bare W(110) slab, inhibitor layer of ethanethiol (bound by EtSH → C2H5S* + ½ H2), lateral cell area: 1.48 nm² by rev-vdW-DF2//r2SCAN+rVV10 (remark: r2SCAN+rVV10 missed its lab check on layers' densities and losses) => stepwise reaction energy per added molecule for a coverage increase from 0 to 0.7 molecules/nm² -2.48 eV, stepwise reaction energy per added molecule for a coverage increase from 0.7 to 1.3 molecules/nm² -2.49 eV, stepwise reaction energy per added molecule for a coverage increase from 1.3 to 2 molecules/nm² -2.42 eV, stepwise reaction energy per added molecule for a coverage increase from 2 to 2.7 molecules/nm² -2.45 eV, stepwise reaction energy per added molecule for a coverage increase from 2.7 to 4 molecules/nm² -2.35 eV, stepwise reaction energy per added molecule for a coverage increase from 4 to 4.7 molecules/nm² -2.19 eV
bare Mo(110) slab, inhibitor layer of diethyl sulfide (bound by Et2S → C2H5S* + C2H5*), lateral cell area: 1.54 nm² by optB88-vdW//r2SCAN+rVV10 (remark: r2SCAN+rVV10 missed its lab check on layers' densities and losses) => stepwise reaction energy per added molecule for a coverage increase from 0 to 0.7 molecules/nm² -3.40 eV, stepwise reaction energy per added molecule for a coverage increase from 0.7 to 1.3 molecules/nm² -3.29 eV, stepwise reaction energy per added molecule for a coverage increase from 1.3 to 2 molecules/nm² -3.04 eV, stepwise reaction energy per added molecule for a coverage increase from 2 to 2.6 molecules/nm² -2.73 eV, stepwise reaction energy per added molecule for a coverage increase from 2.6 to 3.3 molecules/nm² -1.01 eV